At the r2SCAN with HSE06 band edges level, a native Nb interstitial in monoclinic yttrium niobate shows a 300 K emission peak width (FWHM) for capture of a CBM electron by the +5 charge state of 0.56 eV. At the r2SCAN meta-GGA level, hexagonal Sr-Au-Zn-Sn compound Sr2AuZnSn2 (space group P-6m2, No. 187) shows an unsigned quadrupole coupling constant (QCC) of Au of 352 MHz and a highest-frequency Au NQR line of 176 MHz. According to r2SCAN meta-GGA, BaSrZn2 (space group Pmc21) has a g(E$_{F}$) of 0.40 per eV per atom. According to r2SCAN meta-GGA, the barium bismuth ruthenium oxide BaBiRuO$_{6}$ (space group P312) has a single-axis rms displacement u$_{rms}$ (Ba, 298 K) of 0.103 Å, a single-axis rms displacement u$_{rms}$ (Bi, 298 K) of 0.081 Å, a single-axis rms displacement u$_{rms}$ (Ru, 298 K) of 0.080 Å and a single-axis rms displacement u$_{rms}$ (O, 298 K) of 0.105 Å. According to r2SCAN meta-GGA, the 193Ir Mössbauer spectrum of Li5IrO6 (space group C2/m) has an Ir quadrupole splitting of 0.79 mm/s, a principal component of the electric field gradient at the iridium site of 5.10 ×10²¹ V/m² and an electric field gradient asymmetry η at the iridium nucleus of 0.18. At the r2SCAN meta-GGA level, the 197Au Mössbauer effect in IrAuSn$_{4}$ intermetallic (space group P4/mmm) shows an Au quadrupole splitting of -0.24 mm/s, a principal component of the electric field gradient at the gold site of -2.22 ×10²¹ V/m² and an electric field gradient asymmetry η at the gold nucleus of 0.00. According to r2SCAN meta-GGA, Zn$_{4}$B$_{6}$O$_{12}$Te (space group I$\bar{4}$3m) (at 300 K) has a frequency at 50% cumulative lattice thermal conductivity of 52 cm^-1 and a frequency at 90% cumulative lattice thermal conductivity of 314 cm^-1. At the r2SCAN with HSE06 band edges level, an interstitial H atom in barium zirconium oxide Ba$_{4}$Zr$_{3}$O$_{10}$ (space group I4/mmm) (in the growth that favours it most) shows a defect formation energy with E$_{F}$ halfway between the VBM and CBM of 0.49 eV.